DFT results

| Compound | Case | Functional | r(Al–F) for the bond made in the reaction [Å] | Al-F MBO (bond formed on reaction) |
|---|---|---|---|---|
| transition state of the gas-phase ligand metathesis of ReF6 with AlI3 yielding ReF5I and AlFI2 | doublet PES, step 2 of 2 | ωB97X-D3(BJ) | 1.71 | 0.84 |